DFT results

Calculations on Pu3HfO7 in Cmcm with HSE06 yield a calculated least direct gap of 0.96 eV.